First-principles data

HfZr2S2Te3Se (space group P1), Cm order with 31% unlike pairs | PET-MAD-S 1.6 (machine-learned potential) (remark: doubtful: it includes the strain energy of another functional's geometry) | energy relative to the Cm order with 44% unlike pairs: 0.242 meV/atom
In4Se5S3 (space group Cm), Cm order with 52% unlike pairs | MACE-MPA-0+D3(BJ) (machine-learned potential) | energy relative to the Cm order with 44% unlike pairs: -9.611 meV/atom
B2SbAs (space group P3m1) | DFT (PBEsol) | energy relative to the Cm order with 44% unlike pairs: 9.654 meV/atom
Ga2AlN3 (space group Cm), Cm order with 39% unlike pairs | DFT (LDA) (remark: doubtful: it includes the strain energy of another functional's geometry) | energy relative to the Cm order with 44% unlike pairs: -0.930 meV/atom